Simulation summary

1. L10 NiPt in P4/mmm: GGA-PBEsol resistivity times mean free path, ρλ (mean over directions) 4.675 10⁻¹⁶ Ω m², resistivity times mean free path, ρλ (in the basal plane) 4.640 10⁻¹⁶ Ω m², resistivity times mean free path, ρλ (along c) 4.745 10⁻¹⁶ Ω m²